First-principles data

DFT-HSE06 gives the indium aluminum gallium antimonide InAlGa₃Sb₅ in Cm, monoclinic (remark: doubtful: it includes the strain energy of another functional's geometry) a formation energy of -0.2 eV/atom.